DFT results

At the DFT-LDA level, MgRb2I4 in I4/mmm shows an atomic volume of 41.2 Å3/atom.
According to HISS+SOC, Al3PSb2 in P3m1 has an atomic volume of 25.9 Å3/atom.
At the HSE06+D3(BJ) level, Sn2ZrS4Se2 in Cm shows an atomic volume of 22.9 Å3/atom.
According to DFT (PBEsol), HfZrTi2Nb2N6 in Amm2 (remark: doubtful: it relaxed to a cell whose proportions differ from the given one's by over 8%) has an atomic volume of 10.6 Å3/atom.
According to AM05+SOC, IrSrNaH6 in F-43m has an atomic volume of 11.4 Å3/atom.
According to r2SCAN meta-GGA, KBrCl2 in R-3m has an atomic volume of 28.9 Å3/atom.
At the optB86b-vdW level, AlSc3O in Cmmm shows an atomic volume of 16.8 Å3/atom.
According to PET-OMAD-S (machine-learned potential), half-Heusler IrTiAs has an atomic volume of 16.9 Å3/atom.
According to r2SCAN meta-GGA, AlZr2 in I4/mcm (uniaxially strained by +4.5% along [100]) has an atomic volume of 21.3 Å3/atom.
According to HSE06 hybrid DFT, Si2CGe in Fmm2 (uniaxially strained by -0.8% along [001]) has an atomic volume of 16.2 Å3/atom.
According to CAM-B3LYP, GaIn3P2As2 in Amm2 has an atomic volume of 25.4 Å3/atom.
According to DFT (PBEsol), IrTaGe in F-43m has an atomic volume of 17.7 Å3/atom.